When Ag2Te3 in Fdd2 (+1.8% shear strain between [001] and [100]) is calculated with r2SCAN meta-GGA, the avg. NN distance r$_{NN}$ is 2.762 Å, the smallest first-neighbour distance of tellurium is 2.736 Å and the maximum distance from Te to its first-shell neighbors is 3.260 Å. When Ba3HfZr2As6 in C2/m (on the lattice of Ba3HfZr2P6) is calculated with DFT-LDA, the electronic DOS in a window of about ±0.4 eV centered on the Fermi energy is 0.231 states/eV per atom. When Cu$_3$AsS$_4$ in Pmc2$_1$ is calculated with r2SCAN meta-GGA, the electronic DOS in a window of about ±0.4 eV centered on the Fermi energy is 0.628 states/eV per atom and the energy relative to the Pmn21 ordering is 70.90 meV per atom. When CsHN2MoO9 in P21/c is calculated with PET-OMat-S (machine-learned potential), the bulk modulus B is 7 GPa. We ran DD-RSH-CAM on H$_5$NCl$_2$ in Imm2 (under +5.4% shear between [010] and [001]) and found that its calculated minimum direct energy gap is 9.168 eV. When Ag$_4$Pb in R$\bar{3}$m is calculated with r2SCAN meta-GGA, the cell volume per atom is 20 Å3/atom. When CF$_2$OS in P2$_1$/c is calculated with vdW-DF2, the calculated electronic band gap is 2.8 eV. We ran HSE06 hybrid DFT on IrPd$_2$NiSi$_4$ in Pm (remark: doubtful: it includes the strain energy of another functional's geometry) and found that its E$_{form}$ is -0.7 eV atom⁻¹.